Relaxed structures from a DFT study of these cases:
- a Si vacancy with added 3 H near the interface of Si3N4 on Si(001)
- a Si vacancy near the interface of Si3N4 on Si(001)

They can include metastable forms and reference structures, such as a clean host or a free molecule. Learned potentials proposed many of the starting structures, and made any amorphous part.

A periodic cell (H21N72Si162, charge +1), relaxed in HSE06:
255
Lattice="11.5491 0 0 0 11.5491 0 0.5542 0.4135 28.1478" pbc="T T T"
N 6.878 3.535 0.035
Si 6.564 8.949 0.03
N 11.424 5.015 0.106
N 6.562 10.635 0.126
H 0.096 5.994 0.233
N 4.052 3.948 0.462
N 4.166 0.228 0.579
Si 9.719 0.46 0.787
Si 9.937 4.563 0.976
Si 9.722 8.475 0.961
Si 2.499 3.467 1.135
Si 5.651 3.809 1.206
Si 2.559 11.527 1.237
Si 2.831 7.738 1.336
Si 5.654 11.417 1.41
Si 5.221 7.846 1.553
Si 9.976 2.379 2.201
Si 2.14 5.671 2.326
Si 9.785 6.405 2.361
Si 5.897 5.819 2.497
Si 9.641 10.219 2.47
Si 6 1.929 2.566
Si 2.182 9.651 2.578
Si 2.282 1.82 2.698
Si 5.728 9.689 2.933
Si 8.048 2.188 3.704
Si 0.204 6.08 3.675
Si 0.111 9.909 3.749
Si 0.213 2.179 3.766
Si 7.888 6.074 3.751
Si 3.977 5.794 3.87
Si 7.841 9.872 3.944
Si 4.16 1.955 4.046
Si 3.852 9.76 4.221
Si 0.197 4.144 5.085
Si 7.944 4.11 5.095
Si 0.188 7.949 5.11
Si 0.178 0.258 5.162
Si 7.906 0.304 5.2
Si 7.872 7.906 5.223
Si 4.061 3.956 5.286
Si 3.964 7.718 5.302
Si 4.018 0.153 5.484
Si 2.074 4.072 6.538
Si 6.037 4.072 6.537
Si 9.846 4.108 6.49
Si 9.839 7.882 6.519
Si 9.826 0.228 6.562
Si 2.031 7.879 6.588
Si 5.948 7.871 6.573
Si 2.018 0.241 6.661
Si 6.031 0.225 6.66
Si 6.001 2.19 7.949
Si 9.826 2.202 7.876
Si 2.068 5.97 7.939
Si 5.99 5.972 7.936
Si 9.836 5.987 7.926
Si 2.077 9.806 7.938
Si 5.995 9.793 7.937
Si 9.827 9.81 7.88
Si 2.05 2.195 7.952
Si 4.022 2.205 9.247
Si 7.935 2.209 9.282
Si 11.697 2.202 9.312
Si 0.191 5.983 9.335
Si 4.026 6.021 9.254
Si 7.907 6.009 9.292
Si 4.033 9.818 9.253
Si 7.929 9.78 9.268
Si 11.714 9.777 9.294
Si 4.055 0.234 10.527
Si 7.944 0.218 10.517
Si 11.68 0.217 10.557
Si 4.039 4.123 10.623
Si 7.907 4.125 10.683
Si 11.716 4.085 10.738
Si 4.031 7.915 10.667
Si 7.902 7.901 10.697
Si 11.724 7.891 10.724
Si 2.112 0.203 11.847
Si 6.015 0.258 11.813
Si 9.804 11.696 11.947
Si 5.938 4.181 11.999
Si 5.951 7.963 12.043
Si 9.803 4.1 12.098
Si 2.183 4.223 12.07
Si 9.801 7.809 12.097
Si 2.121 7.961 12.072
Si 1.779 2.161 13.022
Si 5.949 2.16 13.151
Si 9.762 2.074 13.257
Si 9.789 9.783 13.333
Si 5.97 9.996 13.275
Si 2.088 9.967 13.354
Si 5.946 6.061 13.462
Si 9.807 5.937 13.601
Si 2.11 6.096 13.552
H 4.7 2.073 13.973
Si 7.812 2.017 14.543
Si 11.687 2.03 14.635
Si 4.051 10.445 14.581
Si 7.86 9.769 14.665
Si 11.694 9.794 14.691
Si 4.063 6.473 14.845
Si 7.803 5.861 14.918
Si 11.774 5.942 14.994
H 3.915 3.614 15.533
Si 4.129 8.601 15.934
Si 7.83 11.717 15.948
H 4.096 5.585 16.035
Si 11.633 11.7 16.029
Si 7.835 3.734 16.089
Si 11.762 3.798 16.132
Si 7.775 7.887 16.123
Si 11.838 7.998 16.233
Si 4 0.518 16.381
Si 3.978 2.864 16.811
H 9.618 9.813 17.132
Si 9.682 0.679 17.301
Si 9.795 3.158 17.284
Si 9.739 8.32 17.302
Si 2.344 8.678 17.403
Si 5.92 8.526 17.462
Si 6.064 11.626 17.502
Si 1.939 11.718 17.484
Si 6.225 3.045 17.724
Si 1.773 3.126 17.831
N 6.152 10.063 18.258
N 2.046 10.186 18.306
N 2.757 7.393 18.502
N 6.442 1.434 18.557
N 1.462 1.512 18.561
H 6.297 6.53 18.611
N 5.614 7.282 18.626
N 9.801 3.963 18.883
H 11.591 7.138 18.855
N 6.657 4.251 18.952
N 1.343 4.414 18.965
H 6.897 10.014 18.964
N 4.021 5.038 19.416
Si 4.161 6.772 19.367
Si 9.886 11.129 19.445
Si 1.355 7.286 19.516
N 11.092 9.868 19.473
Si 9.791 8.689 19.622
Si 8.232 4.029 19.708
Si 11.324 4.189 19.785
Si 1.202 10.099 19.84
Si 0.686 1.285 20.144
N 8.7 10.033 20.113
Si 5.365 4.239 20.185
Si 6.468 1.639 20.296
Si 2.487 4.837 20.256
N 10.582 0.797 20.36
N 1.611 8.666 20.546
H 9.973 1.567 20.618
N 5.116 2.64 20.702
N 7.84 2.61 20.683
N 0.456 2.865 20.696
N 1.758 6.279 20.784
H 4.01 10.225 20.899
N 1.546 11.473 20.869
N 9.291 7.74 20.993
N 8.398 5.039 21.101
N 4.158 7.133 21.146
H 6.096 8.588 21.138
N 10.956 5.044 21.275
Si 2.577 7.672 21.519
N 6.013 0.528 21.561
N 5.785 5.058 21.646
H 6.532 5.735 21.57
Si 8.338 9.186 21.616
Si 9.606 6.136 21.696
N 3.104 4.334 21.806
N 6.617 9.186 21.775
N 3.994 10.38 21.906
Si 8.302 3.599 22.04
Si 11.246 3.481 22.079
Si 4.882 1.756 22.176
Si 4.296 5.668 22.194
Si 5.703 10.542 22.331
Si 2.651 11.442 22.256
N 3.167 1.545 22.371
N 9.782 2.788 22.427
H 11.604 8.728 22.482
Si 2.509 3.081 22.845
H 11.027 11.561 22.816
N 11.313 7.939 23.044
N 2.42 8.052 23.105
N 0.829 3.033 23.235
N 8.981 9.531 23.229
N 9.293 6.408 23.425
N 7.99 3.806 23.745
N 5.442 2.011 23.826
Si 9.828 8.075 23.83
N 2.101 10.817 23.823
N 10.897 11.522 23.825
N 8.228 0.936 23.877
Si 9.104 2.409 23.941
N 4.236 5.925 23.898
Si 1.112 7.404 23.93
N 6.061 10.8 24.03
N 1.376 5.765 24.09
Si 9.237 11.073 24.187
H 4.437 7.908 24.265
Si 2.669 9.224 24.314
N 3.094 3.508 24.377
Si 6.592 0.862 24.455
H 0.624 5.25 24.537
Si 8.403 5.325 24.498
Si 2.846 5.183 24.739
N 4.3 8.813 24.702
Si 0.807 11.53 24.782
Si 11.99 2.732 24.857
N 7.052 6.294 24.899
Si 5.504 5.631 25.014
N 10.284 2.509 25.101
Si 4.477 2.78 25.076
N 1.403 8.416 25.316
Si 5.558 9.753 25.311
N 1.303 1.474 25.542
N 10.103 8.395 25.551
N 5.241 4.133 25.788
N 11.958 4.078 25.91
N 8.813 10.828 25.861
N 9.135 4.899 26.026
N 6.581 0.997 26.196
N 11.903 10.703 26.151
N 3.936 1.716 26.32
Si 10.319 3.729 26.268
N 6.986 8.832 26.294
Si 11.668 9.029 26.256
Si 8.826 9.218 26.355
N 2.824 5.329 26.48
Si 6.771 7.066 26.451
N 4.759 10.56 26.55
N 5.194 6.513 26.558
Si 2.319 1.709 26.944
Si 5.047 0.62 27.008
H 4.027 10.035 27.004
Si 8.008 11.931 27.034
Si 4.448 5.057 27.063
Si 1.433 4.567 27.16
H 10.267 3.264 27.656
Si 8.593 5.092 27.688
N 7.785 6.583 27.706
Si 12.007 11.069 27.824
N 9.038 1.326 27.901
N 2.079 3.179 27.939
N 11.609 9.245 28.025
N 2.042 11.883 28.005
H 7.769 2.981 28.124
H 8.379 7.318 28.076
H 3.007 8.344 28.056
N 8.846 8.994 28.063

A periodic cell (H21N72Si162, net moment 1 μB), relaxed in HSE06:
255
Lattice="11.5491 0 0 0 11.5491 0 0.5542 0.4135 28.1478" pbc="T T T"
N 6.875 3.536 0.034
Si 6.563 8.949 0.033
N 11.42 5.015 0.1
N 6.559 10.636 0.124
H 0.102 5.989 0.246
N 4.049 3.948 0.461
N 4.163 0.229 0.576
Si 9.716 0.459 0.791
Si 9.935 4.561 0.979
Si 9.721 8.474 0.962
Si 2.497 3.47 1.137
Si 5.648 3.81 1.208
Si 2.557 11.529 1.238
Si 2.829 7.742 1.338
Si 5.651 11.419 1.409
Si 5.219 7.847 1.555
Si 9.973 2.379 2.206
Si 2.139 5.675 2.33
Si 9.783 6.403 2.363
Si 5.894 5.82 2.499
Si 9.639 10.218 2.471
Si 5.997 1.931 2.568
Si 2.18 9.656 2.581
Si 2.279 1.822 2.7
Si 5.725 9.693 2.932
Si 8.043 2.189 3.709
Si 0.201 6.08 3.68
Si 0.211 2.18 3.772
Si 7.883 6.073 3.753
Si 0.11 9.912 3.753
Si 3.975 5.795 3.874
Si 7.836 9.876 3.945
Si 4.156 1.958 4.049
Si 3.851 9.763 4.223
Si 0.194 4.144 5.092
Si 7.94 4.111 5.101
Si 0.184 7.951 5.114
Si 0.176 0.26 5.17
Si 7.903 0.306 5.206
Si 7.863 7.909 5.22
Si 4.057 3.958 5.292
Si 3.96 7.722 5.305
Si 4.015 0.155 5.488
Si 2.071 4.072 6.548
Si 6.033 4.072 6.545
Si 9.841 4.109 6.497
Si 9.826 7.886 6.514
Si 9.823 0.232 6.57
Si 2.029 7.88 6.593
Si 5.943 7.871 6.58
Si 2.017 0.244 6.67
Si 6.028 0.227 6.668
Si 9.829 2.206 7.888
Si 2.059 5.973 7.947
Si 5.981 5.972 7.946
Si 9.828 5.998 7.922
Si 2.072 9.806 7.944
Si 5.988 9.793 7.945
Si 9.823 9.808 7.879
Si 2.046 2.196 7.967
Si 5.994 2.19 7.961
Si 4.02 2.204 9.266
Si 7.932 2.21 9.287
Si 11.696 2.21 9.329
Si 4.017 6.011 9.266
Si 7.903 6.007 9.297
Si 11.722 5.985 9.335
Si 4.027 9.824 9.264
Si 7.926 9.784 9.273
Si 11.704 9.79 9.296
Si 7.946 0.219 10.527
Si 4.031 0.231 10.553
Si 11.702 0.216 10.566
Si 4.014 4.121 10.651
Si 7.909 4.124 10.694
Si 11.734 4.109 10.742
Si 4.024 7.913 10.67
Si 7.902 7.901 10.702
Si 11.722 7.897 10.717
Si 6.01 0.263 11.814
Si 2.088 0.254 11.878
Si 9.813 11.706 11.944
Si 5.933 4.173 12.001
Si 5.947 7.962 12.045
Si 9.813 4.093 12.094
Si 2.148 4.156 12.09
Si 9.805 7.812 12.1
Si 2.115 7.955 12.078
Si 2.052 2.131 13.246
Si 5.969 2.158 13.169
Si 9.8 2.074 13.275
Si 9.797 9.791 13.331
Si 2.091 9.977 13.331
Si 5.971 9.998 13.275
Si 2.113 6.068 13.527
Si 5.945 6.056 13.462
Si 9.815 5.932 13.597
H 4.736 2.067 14.008
Si 7.841 2.016 14.531
Si 11.729 2.027 14.599
Si 4.047 10.449 14.576
Si 7.866 9.772 14.661
Si 11.707 9.802 14.69
Si 4.053 6.47 14.836
Si 7.808 5.858 14.913
Si 11.786 5.933 14.99
H 3.939 3.616 15.536
Si 4.129 8.601 15.923
Si 7.833 11.72 15.945
H 4.09 5.59 16.032
Si 11.639 11.719 16.019
Si 7.841 3.728 16.085
Si 11.763 3.776 16.119
Si 7.777 7.886 16.117
Si 11.841 7.995 16.222
Si 4.006 0.516 16.379
Si 3.986 2.859 16.809
H 9.618 9.81 17.142
Si 9.688 0.676 17.296
Si 9.801 3.154 17.28
Si 9.743 8.317 17.295
Si 2.344 8.677 17.395
Si 5.92 8.526 17.452
Si 6.064 11.625 17.497
Si 1.938 11.718 17.475
Si 6.229 3.041 17.719
Si 1.773 3.127 17.82
N 6.156 10.06 18.256
N 2.051 10.185 18.306
N 2.761 7.395 18.503
N 6.45 1.43 18.56
N 1.467 1.512 18.562
H 6.297 6.529 18.602
N 5.618 7.285 18.627
N 9.804 3.962 18.886
H 11.592 7.138 18.858
H 6.913 10.009 18.948
N 6.662 4.249 18.953
N 1.347 4.413 18.967
N 4.025 5.041 19.42
Si 4.165 6.775 19.363
Si 9.889 11.128 19.434
Si 1.359 7.287 19.513
N 11.095 9.865 19.477
Si 9.795 8.686 19.615
Si 8.236 4.027 19.705
Si 11.328 4.188 19.781
Si 1.206 10.098 19.834
Si 0.688 1.284 20.137
N 8.703 10.03 20.11
Si 5.371 4.239 20.18
Si 6.472 1.638 20.292
Si 2.489 4.838 20.251
N 10.585 0.792 20.361
N 1.613 8.667 20.548
H 9.975 1.568 20.596
N 5.119 2.641 20.703
N 7.841 2.61 20.687
N 0.455 2.862 20.695
N 1.76 6.28 20.784
H 4.008 10.217 20.9
N 1.548 11.472 20.869
N 9.295 7.74 20.995
N 8.4 5.039 21.102
N 4.161 7.134 21.147
H 6.105 8.602 21.12
N 10.958 5.043 21.275
Si 2.579 7.671 21.516
N 6.015 0.529 21.562
N 5.787 5.056 21.646
H 6.532 5.735 21.568
Si 8.344 9.187 21.61
Si 9.608 6.135 21.693
N 3.104 4.335 21.805
N 6.621 9.187 21.774
N 3.996 10.38 21.906
Si 8.302 3.599 22.039
Si 11.247 3.48 22.075
Si 4.884 1.757 22.173
Si 4.297 5.667 22.189
Si 5.705 10.543 22.327
Si 2.651 11.442 22.251
N 3.169 1.544 22.372
N 9.783 2.791 22.43
H 11.604 8.716 22.465
Si 2.51 3.081 22.841
H 11.026 11.564 22.814
N 11.314 7.94 23.045
N 2.422 8.052 23.104
N 0.829 3.033 23.234
N 8.981 9.531 23.229
N 9.294 6.408 23.426
N 7.989 3.805 23.746
N 5.443 2.011 23.825
Si 9.828 8.075 23.827
N 2.102 10.818 23.822
N 10.898 11.522 23.823
N 8.228 0.936 23.878
Si 9.104 2.41 23.941
N 4.237 5.924 23.896
Si 1.113 7.406 23.929
N 6.062 10.799 24.029
N 1.377 5.766 24.09
Si 9.237 11.072 24.185
H 4.438 7.91 24.258
Si 2.67 9.225 24.311
N 3.094 3.507 24.375
Si 6.592 0.861 24.453
H 0.624 5.25 24.535
Si 8.404 5.324 24.497
Si 2.847 5.182 24.737
N 4.301 8.813 24.701
Si 0.808 11.53 24.779
Si 11.99 2.732 24.854
N 7.052 6.292 24.899
Si 5.504 5.63 25.012
N 10.284 2.507 25.101
Si 4.476 2.779 25.074
N 1.403 8.417 25.316
Si 5.559 9.753 25.308
N 1.303 1.474 25.54
N 10.103 8.395 25.55
N 5.24 4.132 25.787
N 11.958 4.078 25.908
N 8.813 10.827 25.859
N 9.136 4.897 26.026
N 11.903 10.704 26.15
N 6.58 0.996 26.194
N 3.935 1.715 26.317
Si 10.32 3.727 26.268
N 6.985 8.831 26.292
Si 11.668 9.03 26.256
Si 6.771 7.066 26.45
Si 8.825 9.217 26.354
N 2.823 5.329 26.478
N 4.758 10.56 26.546
N 5.194 6.511 26.557
Si 2.319 1.709 26.943
Si 5.046 0.619 27.006
H 4.032 10.031 27.007
Si 8.008 11.931 27.034
Si 4.447 5.056 27.062
Si 1.432 4.567 27.159
H 10.271 3.261 27.655
Si 8.594 5.091 27.689
N 7.787 6.583 27.703
Si 12.004 11.071 27.824
N 9.038 1.325 27.898
N 2.079 3.179 27.937
N 11.607 9.246 28.023
N 2.041 11.883 28.003
H 7.765 2.983 28.125
H 8.378 7.319 28.076
H 3.007 8.351 28.057
N 8.845 8.995 28.062

A periodic cell (H21N72Si162, charge -1), relaxed in HSE06:
255
Lattice="11.5491 0 0 0 11.5491 0 0.5542 0.4135 28.1478" pbc="T T T"
N 6.872 3.534 0.032
Si 6.563 8.945 0.033
N 11.417 5.011 0.097
N 6.557 10.632 0.122
H 0.107 5.981 0.255
N 4.048 3.946 0.457
N 4.161 0.224 0.572
Si 9.713 0.455 0.794
Si 9.934 4.556 0.979
Si 9.72 8.47 0.961
Si 2.494 3.47 1.137
Si 5.646 3.808 1.208
Si 2.554 11.527 1.237
Si 2.826 7.74 1.34
Si 5.649 11.416 1.409
Si 5.216 7.844 1.555
Si 9.969 2.374 2.21
Si 2.136 5.673 2.333
Si 9.78 6.398 2.365
Si 5.89 5.817 2.502
Si 9.636 10.212 2.472
Si 5.992 1.928 2.57
Si 2.176 9.655 2.583
Si 2.275 1.821 2.699
Si 5.721 9.69 2.932
Si 8.036 2.186 3.715
Si 0.198 6.076 3.686
Si 0.207 2.176 3.776
Si 7.878 6.07 3.758
Si 0.107 9.908 3.759
Si 3.971 5.792 3.879
Si 7.831 9.872 3.948
Si 4.151 1.955 4.053
Si 3.848 9.76 4.226
Si 0.189 4.139 5.099
Si 7.933 4.107 5.107
Si 0.179 7.947 5.122
Si 0.172 0.256 5.178
Si 7.897 0.301 5.212
Si 7.854 7.906 5.227
Si 4.05 3.955 5.298
Si 3.953 7.72 5.311
Si 4.009 0.152 5.493
Si 9.834 4.105 6.503
Si 9.818 7.882 6.52
Si 9.816 0.229 6.576
Si 2.065 4.065 6.559
Si 6.025 4.066 6.553
Si 2.023 7.874 6.603
Si 5.933 7.866 6.591
Si 2.013 0.24 6.679
Si 6.02 0.222 6.675
Si 9.823 2.202 7.896
Si 9.823 5.995 7.929
Si 9.818 9.804 7.887
Si 2.039 2.191 7.981
Si 5.981 2.184 7.971
Si 2.051 5.967 7.958
Si 5.967 5.964 7.959
Si 2.065 9.802 7.955
Si 5.974 9.791 7.958
Si 4.012 2.196 9.286
Si 7.923 2.205 9.292
Si 11.684 2.205 9.341
Si 4.004 5.992 9.288
Si 7.894 6 9.303
Si 11.714 5.972 9.347
Si 4.015 9.829 9.284
Si 7.918 9.781 9.279
Si 11.697 9.796 9.307
Si 7.932 0.215 10.536
Si 3.989 0.231 10.589
Si 11.713 0.215 10.585
Si 3.975 4.105 10.684
Si 7.896 4.118 10.703
Si 4.011 7.906 10.675
Si 7.895 7.896 10.707
Si 11.718 7.892 10.717
Si 11.745 4.102 10.76
Si 5.992 0.266 11.819
Si 2.058 0.351 11.942
Si 9.807 11.71 11.941
Si 5.917 4.155 12.008
Si 5.938 7.955 12.048
Si 2.12 4.043 12.15
Si 9.808 4.08 12.09
Si 9.802 7.809 12.103
Si 2.104 7.95 12.086
Si 5.988 2.148 13.196
Si 9.829 2.07 13.286
Si 9.8 9.793 13.329
Si 2.083 9.998 13.305
Si 5.967 9.995 13.273
Si 2.325 2.101 13.482
Si 2.105 6.032 13.499
Si 5.936 6.044 13.462
Si 9.815 5.92 13.594
H 4.757 2.058 14.043
Si 7.872 2.01 14.521
Si 11.797 2.025 14.522
Si 4.039 10.457 14.564
Si 7.866 9.772 14.656
Si 11.716 9.808 14.686
Si 4.033 6.463 14.822
Si 7.806 5.849 14.908
Si 11.791 5.919 14.985
H 4.006 3.628 15.539
Si 4.127 8.6 15.905
Si 7.833 11.719 15.944
H 4.071 5.594 16.027
Si 11.646 11.746 15.989
Si 7.843 3.718 16.081
Si 11.763 3.746 16.088
Si 7.777 7.881 16.108
Si 11.841 7.989 16.208
Si 4.015 0.521 16.361
Si 4.004 2.855 16.799
H 9.618 9.806 17.146
Si 9.697 0.673 17.281
Si 9.808 3.147 17.267
Si 9.745 8.311 17.285
Si 5.918 8.522 17.438
Si 2.345 8.676 17.38
Si 6.059 11.619 17.494
Si 1.94 11.72 17.453
Si 6.232 3.032 17.718
Si 1.777 3.127 17.796
N 6.158 10.051 18.252
N 2.055 10.186 18.294
N 2.766 7.396 18.498
N 6.464 1.42 18.564
N 1.475 1.512 18.553
H 6.297 6.522 18.586
N 5.623 7.282 18.621
N 9.81 3.957 18.883
H 11.594 7.138 18.856
H 6.927 9.997 18.93
N 6.671 4.246 18.953
N 1.353 4.411 18.959
N 4.031 5.042 19.42
Si 4.17 6.775 19.354
Si 9.896 11.127 19.417
Si 1.364 7.288 19.503
N 11.101 9.862 19.475
Si 9.802 8.683 19.605
Si 8.245 4.022 19.698
Si 11.334 4.185 19.77
Si 1.213 10.097 19.819
Si 0.695 1.284 20.12
N 8.711 10.028 20.105
Si 5.379 4.237 20.173
Si 2.491 4.837 20.241
Si 6.479 1.635 20.286
N 10.592 0.788 20.355
N 1.619 8.668 20.542
H 9.981 1.568 20.566
N 5.127 2.64 20.702
N 7.848 2.607 20.687
N 0.46 2.86 20.689
N 1.764 6.28 20.776
H 4.009 10.204 20.899
N 1.554 11.471 20.86
N 9.302 7.739 20.993
N 8.404 5.037 21.098
N 4.165 7.133 21.144
H 6.115 8.613 21.101
N 10.964 5.041 21.27
Si 2.583 7.67 21.507
N 6.021 0.529 21.563
N 5.79 5.053 21.644
H 6.533 5.735 21.564
Si 8.351 9.187 21.599
Si 9.612 6.132 21.686
N 3.103 4.334 21.8
N 6.626 9.186 21.769
N 4 10.378 21.904
Si 8.306 3.599 22.034
Si 11.251 3.477 22.066
Si 4.889 1.757 22.168
Si 4.298 5.665 22.18
Si 2.652 11.442 22.239
Si 5.71 10.542 22.321
N 3.174 1.543 22.369
N 9.787 2.793 22.431
H 11.604 8.703 22.444
Si 2.511 3.079 22.833
H 11.025 11.566 22.809
N 11.316 7.94 23.043
N 2.424 8.05 23.098
N 0.831 3.031 23.23
N 8.982 9.531 23.225
N 9.296 6.405 23.422
N 7.99 3.803 23.743
N 5.444 2.009 23.824
Si 9.828 8.074 23.821
N 2.104 10.818 23.816
N 10.899 11.522 23.819
N 8.23 0.935 23.877
Si 9.106 2.409 23.937
N 4.238 5.921 23.891
Si 1.116 7.406 23.923
N 6.064 10.796 24.026
N 1.378 5.766 24.088
Si 9.238 11.07 24.181
H 4.438 7.908 24.253
Si 2.671 9.225 24.302
Si 6.593 0.859 24.449
N 3.094 3.505 24.37
H 0.624 5.25 24.53
Si 8.406 5.322 24.493
Si 2.848 5.18 24.731
N 4.301 8.81 24.697
Si 11.991 2.731 24.849
Si 0.81 11.529 24.774
N 7.053 6.288 24.897
Si 5.503 5.627 25.007
N 10.285 2.504 25.099
Si 4.476 2.776 25.069
N 1.405 8.417 25.31
Si 5.56 9.75 25.304
N 1.304 1.473 25.536
N 10.104 8.393 25.546
N 5.239 4.129 25.784
N 11.958 4.077 25.904
N 8.813 10.824 25.857
N 9.135 4.893 26.024
N 11.904 10.703 26.145
N 6.581 0.993 26.191
N 3.935 1.713 26.314
Si 10.321 3.724 26.266
N 6.985 8.828 26.288
Si 11.669 9.029 26.25
Si 6.771 7.063 26.446
Si 8.825 9.214 26.351
N 2.824 5.327 26.473
N 4.757 10.558 26.54
N 5.194 6.508 26.553
Si 2.319 1.707 26.941
Si 5.046 0.617 27.004
H 4.035 10.028 27.005
Si 8.007 11.927 27.032
Si 4.447 5.053 27.059
Si 1.432 4.565 27.155
H 10.273 3.257 27.652
Si 8.593 5.087 27.687
N 7.787 6.58 27.698
Si 12.002 11.07 27.821
N 9.038 1.321 27.896
N 2.079 3.177 27.933
N 11.604 9.245 28.018
N 2.04 11.881 28
H 7.762 2.981 28.125
H 8.377 7.315 28.075
H 3.002 8.346 28.059
N 8.844 8.992 28.058
